DFT results

1. Co2Ni3Ru3Ge2Si6 (space group P1): r2SCAN enthalpy of formation -0.43 eV atom⁻¹
2. Zn4InPbSi2As8 (space group Amm2): PET-OMat-S (machine-learned potential) enthalpy of formation -0.13 eV atom⁻¹
3. Au-Ag compound Au4Ag5 (space group I4/mmm): MACE-MPA-0 (machine-learned potential) enthalpy of formation -0.05 eV atom⁻¹
4. IrPtSn4 (space group P4/mmm): PET-MAD-S 1.6 (machine-learned potential) enthalpy of formation -0.38 eV atom⁻¹
5. magnesium gallium arsenide MgGaAs (space group C2): LDA (remark: doubtful: it includes the strain energy of another functional's geometry) enthalpy of formation -0.33 eV atom⁻¹
6. Hf-Pt-Pd compound HfPtPd2 (space group P4/mmm): TPSS (remark: doubtful: it includes the strain energy of another functional's geometry) enthalpy of formation -0.97 eV atom⁻¹
7. Cu2Zn3 (space group Fdd2): PET-OMat-S (machine-learned potential) enthalpy of formation -0.06 eV atom⁻¹ [experiment: Cu2Zn3 (phase not stated): formation enthalpy = -16 kcal/mol (298 K)]
8. Cs2Zn3Cd5P2As4 (space group Fmm2): SevenNet-l3i5 (machine-learned potential) enthalpy of formation -0.24 eV atom⁻¹
9. TiHf2S6 (space group P-31m), sheet, 1 layer: PET-OMAD-S (machine-learned potential) (remark: doubtful: it includes the strain energy of another functional's geometry) enthalpy of formation -1.49 eV atom⁻¹
10. lanthanum nickel copper silicide LaNiCuSi2 (space group P4/nmm): PBEsol enthalpy of formation -0.74 eV atom⁻¹
11. calcium magnesium oxide Ca2MgO3 (space group P-3m1): r2SCAN+D3(BJ) enthalpy of formation -3.13 eV atom⁻¹
12. lithium ruthenium oxide LiRuO3 (space group C2/m): TPSS (remark: doubtful: it includes the strain energy of another functional's geometry) enthalpy of formation -1.25 eV atom⁻¹